Calculated properties

| Formula | Space group | Method | Remark | Largest site-resolved magnetic moment [Bohr magnetons] | μ_0M_s [T] | abs((N_↑ − N_↓)/(N_↑ + N_↓)) at EF [%] | E(lowest non-FM order) − E(FM) [meV per magnetic atom] |
|---|---|---|---|---|---|---|---|
| Ni3CoMn4Ge4 | Pm | DFT (r2SCAN) | the magnetic order is undecided | 3.69 | 0.00 | 0.00 | -1 |